DFT results

Q: What does PET-OMAD-S (machine-learned potential) give for TiTaW4 in Cmmm?
A: The G_VRH is 82.24 GPa, the VRH Young's modulus is 220.5 GPa, the Poisson's ratio from the Hill-averaged bulk and shear moduli is 0.341, the vL (polycrystal) is 4.514 km s⁻¹, the speed of sound (shear waves, polycrystal) is 2.219 km s⁻¹ and the Debye characteristic temperature from elastic data is 294.5 K.

Task: estimate the MACE-MPA-0 (machine-learned potential) result for AlIn2Sc3N6 in P2/m, monoclinic.
Answer: G_VRH 121.1 GPa, VRH Young's modulus 300.4 GPa and Poisson's ratio from the Hill-averaged bulk and shear moduli 0.240

Q: What does PET-MAD-S 1.6 (machine-learned potential) give for CuCs4Br3 in Cmmm, orthorhombic?
A: The G_VRH is 5.15 GPa, the VRH Young's modulus is 13.14 GPa, the highest Gamma-point phonon wavenumber of the calculated cell is 74.87 cm^-1, the Poisson's ratio from the Hill-averaged bulk and shear moduli is 0.276, the vL (polycrystal) is 2.167 km s⁻¹ and the speed of sound (shear waves, polycrystal) is 1.206 km s⁻¹.

Q: What does MACE-MPA-0 (machine-learned potential) give for InK2Cl3 in Immm, orthorhombic?
A: The G_VRH is 8.31 GPa, the VRH Young's modulus is 21.45 GPa, the Poisson's ratio from the Hill-averaged bulk and shear moduli is 0.291, the vL (polycrystal) is 3.386 km s⁻¹, the speed of sound (shear waves, polycrystal) is 1.838 km s⁻¹ and the Debye characteristic temperature from elastic data is 189.1 K.